formula & symmetry & system & theory & remark & specific surface energy [J m⁻²] \\
\hline
ThCrS3(001) surface & Pnma & film thickness 8.8 Å & HISS & not the ground state; doubtful: it includes the strain energy of another functional's geometry & 0.60 \\
Na2ThAg2Se4(001) surface & C2/m & film thickness 6.9 Å & r²SCAN & - & 0.22 \\
SrYAuSe3(010) surface & P21/m & film thickness 10.2 Å & GAM & doubtful: it includes the strain energy of another functional's geometry & 0.37 \\
MgMnGe & P4/nmm & (100) surface, 9.6 Å film & optB86b-vdW & doubtful: it includes the strain energy of another functional's geometry & 1.57 \\
Ba8Sr6Ir(11-20) surface & R-3 & film thickness 11.4 Å & r2SCAN+D3(BJ)-ATM & - & 0.41 \\
Ni3In2 & P63/mmc & (10-10) surface, 9.0 Å film & HSE & doubtful: it includes the strain energy of another functional's geometry & 1.33 \\
TiGa2(001) surface & I41/amd & film thickness 18.1 Å & PET-MAD-S 1.6 (machine-learned potential) & - & 1.57 \\
HfCu2In & Fm-3m & (110) surface, 4.5 Å film & HSE & doubtful: it includes the strain energy of another functional's geometry & 1.41 \\
Co3Cu2Al8(110) surface & Cmmm & film thickness 13.1 Å & GGA-PBEsol & - & 1.56 \\
LaCoIrGe2(100) surface & I-4m2 & film thickness 8.2 Å & GGA-PBEsol & - & 1.56 \\
Mg2ScPd2(10-11) surface & P-3m1 & film thickness 12.7 Å & HISS & doubtful: it includes the strain energy of another functional's geometry & 1.06 \\
W7Ag(100) surface & Cmmm & film thickness 7.9 Å & GGA-PBEsol & - & 3.61 \\